formula  symmetry  system  theory  remark  result
palladium selenite  C2/m, no. 12  H interstitial, equilibrated with the crystal's decomposition phases  r²SCAN+rVV10 with HSE06 band edges  further charges may be stable  formation energy with the Fermi level at midgap 1.07 eV
neodymium iodate  P2<sub>1</sub>/c, no. 14  F at the O position, 4e site (0.13, 0.6, 0.49), in equilibrium with the decomposition products of the host  r²SCAN with HSE06 band edges  further charges may be stable  formation energy with the Fermi level at midgap 1.49 eV
Ca<sub>4</sub>Mg<sub>3</sub>Ag(001) surface  P4/mmm, no. 123  terminated by Ca over Mg, Ca, Mg, Ca and Ag  r2SCAN  -  work function Φ 2.9 eV
Cd<sub>0.875</sub>Sn<sub>0.125</sub>S  P6<sub>3</sub>mc, no. 186  random solid solution  r²SCAN+rVV10  The cell didn't keep the structure that is given, since its atoms moved up to 1.8 Å from their sites, so its values are those of a distorted form  mean bond length d<sub>av</sub>(Cd–S) 2.54 Å; mean bond length d<sub>av</sub>(Sn–S) 2.78 Å
Sr<sub>0.5</sub>Ba<sub>0.5</sub>Bi<sub>2</sub>Ta<sub>2</sub>O<sub>9</sub>  I4/mmm, no. 139  random solid solution  r2SCAN  The cell didn't keep the structure that is given, since the atoms of one kind of site moved 0.47 Å together, so its values are those of a distorted form  mixing energy per atom (ΔE<sub>mix</sub>) -16.7 meV atom⁻¹; Ω (regular solution model) -0.935 eV per shared site; ρ<sub>calc</sub> 8.75 g/cm³; relative volume deviation from Vegard's law 3.5 %
Ti6GaN  R-3  (11-20) surface, ending in Ti over Ti and Ti  r2SCAN  -  shift of the outer Ti atoms toward the vacuum, relative to the slab midplane -0.20 Å
potassium disilicate  Cc, no. 9  K monovacancy, site at 0.16 0.22 0.6, multiplicity 4, Wyckoff letter a  r²SCAN with HSE06 band edges  further charges may be stable  ZPL position for electron capture by a center of charge 0 4.16 eV; d<sub>FC</sub> (electron capture, initial charge state 0) 1.40 eV; mean phonon energy ħω for electron capture at q = 0 84 meV; configuration-coordinate crossing-point barrier for electron capture by the 0 charge state 1.37 eV; emission maximum assuming radiative electron capture by a center of charge 0 2.76 eV; 300 K emission peak width (FWHM) for capture of a CBM electron by the 0 charge state 0.84 eV
La<sub>5</sub>Sn<sub>2</sub>O<sub>12</sub>(001) surface  C2/m, no. 12  terminated by a half layer of La over 2 O and La  r2SCAN  -  shift of the outer La atoms toward the vacuum, relative to the slab midplane -0.38 Å
PdP3  Im-3  -  r2SCAN  -  ΔE<sub>f</sub> -0.3 eV atom⁻¹
La<sub>3</sub>Ga(110) surface  Pm-3m, no. 221  terminated by a half layer of La over LaGa  r2SCAN  -  mean tensile surface stress (τ<sub>11</sub> + τ<sub>22</sub>)/2 1.4 N/m
CaBi<sub>6</sub>V<sub>4</sub>O<sub>20</sub>  P-1, no. 2  vanadium monovacancy, most favourable growth environment for this defect, position 2i, (x, y, z) = (0.06, 0.27, 0.76)  r²SCAN with HSE06 band edges  -  formation energy with the Fermi level at midgap 3.47 eV
CsErCdTe3  Cmcm  Cs vacancy, in the growth that favours it most  r²SCAN+rVV10 with HSE06 band edges  -  formation energy with the Fermi level at midgap 0.11 eV
LaBiCu2O2Se2  P4mm  N on O's site, in the growth that favours it most  r²SCAN with HSE06 band edges  -  formation energy with the Fermi level at midgap 2.74 eV
Sr3SiO  Pnma  (010) surface, ending in half a plane of Sr over O, from the bulk band edges  r²SCAN+rVV10  -  E<sub>vac</sub> − E<sub>CBM</sub> 1.5 eV
oldhamite (calcium sulfide)  -  Na at the Ca position, Δμ at the growth limit of lowest defect ΔH<sub>f</sub>  r²SCAN with HSE06 band edges  further charges may be stable  formation energy at the VBM for charge state +1 1.55 eV; formation energy at the VBM for charge state 0 1.09 eV; formation energy at the VBM for charge state -1 1.47 eV
Ba2AlS4  P-1  (100) surface, ending in S over AlS  r²SCAN+rVV10  -  mean tensile surface stress (τ<sub>11</sub> + τ<sub>22</sub>)/2 0.3 N/m